Calculated properties

Task: estimate the r2SCAN+rVV10 result for La₄GeAs₂Te [P2/m].
Answer: L* 63, a* (CIELAB colour) -1, colour coordinate b* -1 and CIELAB chroma 2

Task: estimate the r²SCAN result for Ta4Ni2C [Fd-3m].
Answer: L* 77, a* (CIELAB colour) 1, colour coordinate b* 1 and CIELAB chroma 1

Q: What does r²SCAN give for Zn₃AgSc₂ [Fmmm]?
A: The L* is 76, the a* (CIELAB colour) is 6, the colour coordinate b* is 5 and the CIELAB chroma is 8.

Q: What does r²SCAN give for Ga₂ZnPt [Cmcm]?
A: The L* is 80, the a* (CIELAB colour) is 0.00, the colour coordinate b* is 0.00 and the CIELAB chroma is 0.00.